Calculated properties

At the r2SCAN+rVV10 level, Mn substituting for Co in CoNiAs (F-43m, cubic) (1 in 8) shows a density of states within about 0.4 eV of the Fermi level of 0.586 states/eV per atom.
At the r2SCAN+D3(BJ)-ATM level, neutral H in an interstitial position in Sr2Zn3Al4Si (P-4m2, tetragonal) (30-atom cell) shows a density of states within about 0.4 eV of the Fermi level of 0.280 states/eV per atom.